Computed values

[HSE06] hexagonal La2O3 (P-3m1), N on O's site next to Si on La's site, charge +1, spin 1/2, on the O site with 6 La at a mean 2.73 Å, about Cs symmetry, nucleus: La with 6 O at 2.35 to 2.88 Å and 1 N at 2.75 Å, 2.75 Å from the atom with the most spin, mean of 2 alike (remark: this charge is never the stable one; the isotropic part lacks core polarization): ¹³⁹La Fermi contact hyperfine coupling = -15.7 MHz, b(¹³⁹La) (A∥ = a_iso + 2b) = -1.55 MHz